Experiment gives undoped MgO (magnesia, Fm-3m) a band gap of 7.8 eV. We ran HSE on Na replacing Mg in periclase (magnesium oxide) (sublattice concentration 1/16) and found that its calculated widest gap in the density of states around EF is 6.425 eV and its calculated energy gap between occupied and unoccupied states is 0.000 eV.
We ran LDA on Sn₄Zr₂S₅ClSe₆ (No. 6) (near pair) and found that its energy of the pair relative to the two isolated defects is 0.207 eV.
We ran PBEsol+SOC on Cd substituting for Fe in LiLa2FeO6 (R-3) (1 in 4) (remark: not the ground state; doubtful: the run may have ended in a false, metastable or unconverged electronic or spin state) and found that its calculated widest gap in the density of states around EF is 0.201 eV.
When the CrLa₂O₆ (001) surface (No. 15) (film 4.0 angstroms in thickness) is calculated with HSE, the avg. NN distance rNN is 1.880 Å, the vertical distance between the film's topmost and bottommost nuclei is 2.450 Å and the shortest interatomic distance is 1.613 Å.
When the neutral Zn vacancy (site 2 of 2) in AlZn₃Ag₁₂ (No. 123) (32-atom simulation cell, with respect to the elemental phases) is calculated with vdW-DF3-opt2 (remark: doubtful: it includes the strain energy of another functional's geometry), the formation enthalpy is 0.82 eV.
We ran optB88-vdW on neutral Y on the Ag site in AgAuPdY (No. 119) (32-atom host supercell) and found that its near-Fermi-level density of states (DOS, window half-width ≈ 0.4 eV) is 0.489 states/eV per atom.
When Zn₂CaSrCl₈ (No. 82) is calculated with MS0 (remark: doubtful), the directional harmonic mean hole mass ⟨1/mh*⟩⁻¹ is 1.744 m0.
When VW₃S₇Se (No. 6) is calculated with vdW-DF-cx, the near-Fermi-level density of states (DOS, window half-width ≈ 0.4 eV) is 0.288 states/eV per atom.
We ran EAM (force field) on CoPt2Pd (R-3m) and found that its volume is 13.8 Å³ per atom.
We ran r²SCAN+D3(BJ)-ATM+SOC on Hg replacing Zn in Zn₄ScCa (No. 216) (sublattice concentration 1/16) and found that its substitution energy E_sub is -0.15 eV.
We ran optPBE-vdW on Bi replacing Mg (site 1 of 2) in ordered Mg₀.₅Cd₀.₅Te (No. 160) (sublattice concentration 1/8) (remark: doubtful) and found that its calculated widest gap in the density of states around EF is 0.427 eV.
We ran r²SCAN on P replacing Se in Sr₃SeTe₂ (No. 12) (sublattice concentration 1/5) and found that its substitution energy E_sub is 3.22 eV.